Calculated properties

Task: estimate the GGA-PBE result for PbSc₂Si in #31.
Answer: E_f -0.47 eV per atom

Q: What does revTPSS give for ZnNiLa₂Sb₄ in #115 (remark: doubtful: it includes the strain energy of another functional's geometry)?
A: The E_f is -0.78 eV per atom.

Q: What does RPBE give for SnSiSe₄ in #5 (remark: doubtful: it includes the strain energy of another functional's geometry)?
A: The E_f is -0.24 eV per atom.

Q: What does GGA-PBEsol give for W₂CaSrSe₆ in #123?
A: The E_f is -0.53 eV per atom.

Q: What does MACE-MPA-0 (machine-learned potential) give for GeBi₂Sb₂Se₇ in #164 (remark: doubtful: it includes the strain energy of another functional's geometry)?
A: The E_f is -0.31 eV per atom.

Q: What does optB88-vdW give for WTaS₄ in #164?
A: The E_f is -1.19 eV per atom.

Task: estimate the PW91 result for AlCu₂Se₂ in #139.
Answer: E_f -0.06 eV per atom

Task: estimate the optB88-vdW result for Ru₉Nb₂Ta in #123 (remark: doubtful: it includes the strain energy of another functional's geometry).
Answer: E_f -0.17 eV per atom